With HSE06, we obtain for HfO(SO4) in No. 15 a calculated smallest direct gap of 5.68 eV.
With our DFT code (PBE-D3), we obtain for Cd-substituted ATO-type AlPO4 in the H form a host–guest binding energy for NH3 of 99.5 kJ/mol, a host–guest binding energy for H2O of 48.6 kJ/mol, a host–guest binding energy for PH3 of 46.1 kJ/mol and a PLD of 4.6 Å.
With VASP (PBEsol), we obtain for CuGaSe2 with 10^19 beryllium dopant atoms per cubic centimetre, synthesized at 850 °C with the anion share set to 1 and the copper share to 1 (remark: in holes, at the solubility limit) a log10 of the doping limit in cm⁻³ of 21.03.
Calculations on CaPt in No. 221 (no spin) with r2SCAN+rVV10 yield a density ρ of 9.56 g/cc, a cohesion energy of 5.05 eV/atom and a DOS at EF of 0.243 per eV per atom.